Simulation summary

crystal; symmetry; functional; magnetic moment per atom [μ_B/atom]
CdZn3(CN2)4; I-42m; r2SCAN+rVV10; 0.00